{"compound": "Ni2BaP2", "space_group": "I4/mmm, No. 139", "method": "DFT (PBE)", "average volume per atom [A^3/atom]": 19}
{"compound": "W2Nb2S5Se3", "space_group": "P3m1, No. 156", "system": "neutral S vacancy defect (Vac_S) (site 5 of 5), supercell size: 36 atoms, reference: pure elements", "method": "PET-MAD-S 1.6 (machine-learned potential)", "remark": "doubtful: it includes the strain energy of another functional's geometry", "E_form [eV]": 3.8}
{"compound": "YB6", "space_group": "Pm-3m, No. 221", "system": "La replacing Y (La_Y), 1-in-8 replacement", "method": "DFT (PBEsol)", "substitution energy E_sub [eV]": -1.1}
{"compound": "In2SeS", "space_group": "Pmn2_1, No. 31", "system": "(100) facet, 4.1 Å slab", "method": "HSE06@PBE", "ionization potential [eV]": 6.0}
{"compound": "Co3Ti3Si2Ge", "space_group": "P-6, No. 174", "method": "DFT (LDA)", "N(E) within ~0.4 eV of E_F [states/eV per atom]": 0.731}
{"compound": "3C-GeC", "method": "CHGNet 0.3.0 (machine-learned potential)", "G_VRH [GPa]": 25.44, "modulus of elasticity (Hill average) [GPa]": 73.25, "c11 [GPa]": 220.4, "c12 [GPa]": 195.0, "c44 [GPa]": 40.37, "Poisson's ratio (Hill)": 0.440}
{"compound": "MnLi2O2", "space_group": "P-3m1, No. 164", "method": "DFT (PBEsol)", "maximum local spin moment [μ_B]": 4.419}
{"compound": "SnNiAg2", "space_group": "Pmn2_1, No. 31", "system": "(100) facet, 6.8 Å slab", "method": "DFT (PBEsol)", "mean nearest-neighbour distance [Å]": 2.714, "film thickness t from the outermost nuclear positions [Å]": 4.807, "shortest interatomic distance [Å]": 2.595}
{"compound": "CaN2", "space_group": "I4/mmm, No. 139", "system": "neutral interstitial H (H_i), 24-site supercell, μ_N at the N-rich limit", "method": "PET-MAD-S 1.6 (machine-learned potential)", "E_form [eV]": 0.7}
{"compound": "AlH3", "space_group": "R-3c", "system": "(11-20) surface, 6.7 Å film", "method": "DFT (PBE)", "ionization potential [eV]": 6.5}
{"compound": "ZrS2", "space_group": "P2_1/c, No. 14", "method": "DFT (r2SCAN)", "mean interatomic distance between sulfur and its 3 nearest neighbouring atoms [Å]": 2.610}
{"compound": "Al2Sc2YN5", "space_group": "Immm, No. 71", "method": "DFT (PBE)", "harmonic mean of the directional hole effective masses [m_e]": 0.408}
{"compound": "Ge6Si25P", "space_group": "P1, No. 1", "method": "DFT (r2SCAN)", "theoretical max. energy gap near E_F [eV]": 0.516, "theoretical energy separation between the highest filled and lowest empty states [eV]": 0.000}
{"compound": "Ag3Na2Cl5", "space_group": "C2/m, No. 12", "method": "DFT (PBEsol)", "unit cell dimension a [Å]": 12.90, "unit-cell parameter b [Å]": 3.925, "unit cell dimension c [Å]": 9.408, "D_calc [g/cm³]": 4.359, "mean nearest-neighbour distance [Å]": 2.730, "conventional unit-cell parameter β [°]": 119.0}
{"compound": "α-ZrSi", "system": "(100) facet, 6.9 Å slab", "method": "MACE-MPA-0 (machine-learned potential)", "E_surf [J/m^2]": 2.2}
{"compound": "Al2SeS", "space_group": "P-6m2", "system": "neutral S interstitial, 72-atom cell", "method": "PBE+D3", "theoretical max. energy gap near E_F [eV]": 1.264, "theoretical energy separation between the highest filled and lowest empty states [eV]": 1.264}